Calculated properties

Formula  Symmetry  System  Theory  Remark  Specific surface energy [J m-2]  experiment
InGaAsSb  R3m  (11-20) surface, 4.4 Å film  GGA-PBE  -  0.35  -
(11-20) ZrTiVN3 surface  P3m1  thickness t = 6.1 Å  MACE-MPA-0 (machine-learned potential)  -  2.00  -
(010) Al3AsSb2 surface  Imm2  thickness t = 12.7 Å  r²SCAN  -  0.65  -
zinc-blende AlP  F-43m  (110) surface, 7.8 Å film  GGA-PBEsol  doubtful: it includes the strain energy of another functional's geometry  0.97  -
(11-20) CdHgS2 surface  P3m1  thickness t = 6.2 Å  GGA-PBE  -  0.26  -
(110) fluorite-type NiSi2 surface  -  thickness t = 13.5 Å  revPBE  doubtful: it includes the strain energy of another functional's geometry  1.05  -
(001) Hf2TaC3 surface  Immm  thickness t = 14.5 Å  r²SCAN  -  3.61  -
(100) rutile TiO2 surface  -  thickness t = 6.9 Å  r²SCAN  doubtful: it includes the strain energy of another functional's geometry  1.06  TiO2 (rutile, P42/mnm): mean surface energy 2.2 J/m² (anhydrous surface)
TaW2  Fmmm  (001) surface, 6.8 Å film  GGA-PBE  -  3.30  -
Mg3ZnS4  P4/mmm  (110) surface, 10.2 Å film  MACE-MPA-0 (machine-learned potential)  -  0.34  -
HfSiC2  R3m  (11-20) surface, 11.5 Å film  PET-OMAD-S (machine-learned potential)  -  1.36  -
AgCuSnSe3  Cm  (010) surface, 4.1 Å film  GGA-PBEsol  -  0.32  -
Sc4AlInN6  Cmmm  (010) surface, 20.2 Å film  GGA-PBE  -  0.95  -
(110) L10 PdAu surface  -  thickness t = 10.0 Å  GGA-PBE  doubtful: it includes the strain energy of another functional's geometry  1.26  -
ScInN2  R-3m  (11-20) surface, 8.2 Å film  r²SCAN  -  2.34  -
(110) B2 ScAg surface  Pm-3m  thickness t = 14.4 Å  GGA-PBEsol  -  1.29  -
(010) TiCrH surface  Amm2  thickness t = 6.4 Å  PW91  doubtful: it includes the strain energy of another functional's geometry  2.17  -
(100) HfTiO4 surface  C2/m  thickness t = 5.0 Å  WC  doubtful: it includes the strain energy of another functional's geometry  1.34  -
(11-20) TaMoCN surface  P3m1  thickness t = 8.8 Å  PET-OMat-S (machine-learned potential)  -  2.13  -
CrB-type CaSi  Cmcm  (001) surface, 7.7 Å film  revPBE+D3(BJ)  doubtful: it includes the strain energy of another functional's geometry  1.24  -
K  Im-3m  (001) surface, 13.0 Å film  PET-MAD-S 1.6 (machine-learned potential)  -  0.13  K (Im-3m): mean surface energy 0.12 J/m²
(010) AlBN2 surface  Pmc21  thickness t = 10.0 Å  TPSS  doubtful: it includes the strain energy of another functional's geometry  2.87  -
(10-10) NiAs-type CrTe surface  -  thickness t = 7.0 Å  GGA-PBEsol  -  0.57  -
CaZn2As2  P-3m1  (10-11) surface, 12.9 Å film  PW91  doubtful: it includes the strain energy of another functional's geometry  0.80  -
Hf4CN  Cmmm  (100) surface, 15.2 Å film  GGA-PBEsol  doubtful: it includes the strain energy of another functional's geometry  2.71  -
(001) Al4SiO8 surface  C2/m  thickness t = 14.8 Å  GGA-PBE  -  1.65  -
alpha-quartz SiO2  P3221  (0001) surface, 7.3 Å film  GGA-PBE  doubtful: it includes the strain energy of another functional's geometry  2.19  SiO2 (quartz, P3121): mean surface energy 0.78 J/m² (powder)
HfZrCN  R3m  (11-20) surface, 8.2 Å film  SevenNet-l3i5 (machine-learned potential)  -  2.72  -
Cs3BrI2  Cmmm  (100) surface, 9.4 Å film  PW91  doubtful: it includes the strain energy of another functional's geometry  0.11  -
InGaSb2  Pmn21  (100) surface, 8.9 Å film  PBE+D3  doubtful: it includes the strain energy of another functional's geometry  0.45  -
(100) Sr2CuO2Br2 surface  I4/mmm  thickness t = 8.0 Å  GGA-PBE  -  0.74  -
(001) theta-Al2O3 surface  -  thickness t = 5.5 Å  GGA-PBE  -  0.90  Al2O3 (phase not stated): mean surface energy 0.9 J/m²